Simulation summary

* amorphous InGaZnO$_{4}$ quenched at 3 K/ps, O atom (bonded to 2 In and 2 Zn at 1.97 to 2.16 Å), pristine, quenched model 4: LAK on r2SCAN geometries (remark: such values missed their lab check; a learned potential made the glass) ¹⁷O QCC (C_Q) -1.37 MHz